hexagonal Lu2ReSi3(21-30) (P6_3/mmc) by r²SCAN -> surface energy 1.3 J/m2
triclinic CaN9 (P-1) by HSE -> computed band gap 0.0 eV
monoclinic La3Zn3As3N2(021) (P2_1/m) by r2SCAN+rVV10 -> surface energy 0.8 J/m2
hexagonal KGa2Mo6N9 (P-6) by r²SCAN -> states at Fermi level 0.11 per eV per atom
tetragonal Ca2InThTe4 (I4/mmm) by r2SCAN+rVV10 -> volume 33 Å³/atom
Zn3Be10S13 (P63) by r²SCAN -> electrons' distance to the next band at their edge 0.06 eV, holes' least distance to the next band, among the states near their edge 0.00 eV, hole mass in the lightest direction 0.94 mₑ, hole mass in the heaviest direction 1.50 mₑ, distance from the holes' edge to the other spin's 0.00 eV, holes' distance to the next band at their edge 0.00 eV
KTlAl2As4S10 (P1), Ge on As's site by the study of a defect (r2SCAN, against HSE06's band edges, with one trapped carrier's self-interaction removed) -> dopant's formation energy in mid-gap 1.03 eV
Mg4NiRh6As6 (Im-3m) by r²SCAN -> net moment 0.0 μB/atom
tetragonal Nb4Ge4Sb3Te (P4mm) by r²SCAN -> bulk modulus 126 GPa
orthorhombic CsBeAl2SbTe3 (C222_1) by HSE06+D3 -> volume 29 Å³/atom
monoclinic SrLaAlO4 (C2/m) by HSE -> computed band gap 4.7 eV
triclinic Li12WMo5O24 (P1) by HSE -> computed least direct gap 6.20 eV, density 3.29 g/cm³
orthorhombic FeNiB(111) (Fmmm) by r²SCAN (remark: on (111), O next to Fe and Ni, H to B and Ni) -> barrier to splitting gaseous H2O in r2SCAN 0.10 eV, barrier to splitting adsorbed H2O in r2SCAN 0.78 eV, transition-state energy for splitting H2O in r2SCAN 0.1 eV
trigonal CaAu2AsTe (P3m1) by r²SCAN -> volume 25 Å³/atom
trigonal Ba5Pa4O15 (P-3c1) by r²SCAN -> bulk modulus 96 GPa
HgZn2BeTe4 (P-42m) by r2SCAN+rVV10 -> net moment 0.0 μB/atom
orthorhombic KCaBiF6 (Cmcm) by a fit to the RPA's screening (on r2SCAN's bands) -> inverse range of the screening 1.38 Å⁻¹
monoclinic Cu5Ga2Al3O10 (C2/m) by the study of doping limits (r2SCAN, against HSE06's band edges) -> p-type doping limit above the valence-band top -0.75 eV, n-type doping limit below the conduction-band bottom 1.29 eV
tetragonal Ta2NbO3 (P4/mmm) by r²SCAN -> energy of formation -2.2 eV/atom
Ga2AlN3 (I-4m2), (100) surface by r²SCAN -> surface energy 2.2 J/m2
triclinic Si39C41 (P1) by HSE -> computed band gap 3.1 eV
orthorhombic Zr5Ge2Bi2 (Cmce) by r²SCAN -> energy of the cheapest swap of two unlike atoms 1.20 eV
orthorhombic AcTaO4 (Cmc2_1) by GGA-PBEsol -> volume 14 Å³/atom
monoclinic NbRh4Ga3(100) (P2_1/m), sites: 1 by RPA, on RPBE's structures -> adsorption energy of H in the RPA -0.70 eV
chalcopyrite BeGeP2(110) by r²SCAN -> surface energy 1.1 J/m2
triclinic GeAs (P-1) by r²SCAN -> net moment 0.0 μB/atom
SmPd2Al3 (P6/mmm), (11-20) surface by r²SCAN -> surface energy 1.6 J/m2
rhombohedral Ca3MgSnTe5 (R-3m) by r2SCAN+rVV10 -> volume 31 Å³/atom
Al8SnO14 (C2/m), (100) surface by the study of adsorption in HSE06 (starting from r2SCAN's structures) -> adsorption energy of H2O by HSE06 -0.67 eV, adsorption energy of NH3 by HSE06 -0.91 eV, adsorption energy of H2O less that of NH3 by HSE06 0.24 eV
rhombohedral PdCrO2 (R-3m) by r²SCAN -> energy of formation -1.7 eV/atom
orthorhombic HfGeTe4 (Cmc2_1) by r2SCAN+D4 -> energy of formation -0.5 eV/atom
orthorhombic Ba2Ta2O7 (Cmcm) by r²SCAN -> net moment 0.0 μB/atom